First-principles data

Formula	System	Theory	Remark	CBM depth below vacuum [eV]
TiSnF8	sheet, +2% biaxial strain in its plane	HSEsol	-	6.46
WMoS4	2D form, strained +0.75% along both in-plane axes	PBE	-	4.26
TiS2	2D form	HSE06	-	5.47
GeSe	2D form	PBEsol	-	3.44
MoSe2	2D form, lattice parameters set to MoS2 values	PBE	-	3.75
ZnH2O2	sheet	HSE06	-	1.15
PbSe	sheet	PBEsol	-	3.29
SnBi2Te4	sheet	r²SCAN	-	4.28
Ga3TeSeS	2D form, strained +0.75% along both in-plane axes	r²SCAN	-	3.83
GeSSe	2D form, strained +1.6% along both in-plane axes	r²SCAN	doubtful	5.66
WSeTe	2D form, lattice parameters set to TiSeTe values	HSE06	-	4.26
WMoSe3Te	sheet	WC	doubtful	3.98